DFT results

| compound | space group | case | theory | distance from the Sn atom to its nearest neighbour, Al (charge +1) [Å] | displacement of the Sn atom from the lattice site (charge +1) [Å] | distance from the Sn atom to its nearest neighbour, Al (charge 0) [Å] | displacement of the Sn atom from the lattice site (charge 0) [Å] |
|---|---|---|---|---|---|---|---|
| ordered AlSb0.5As0.5 | P-4m2 | tin-on-arsenic substitution, an ordered alloy | DD-RSH-CAM | 2.67 | 0.05 | 2.61 | 0.10 |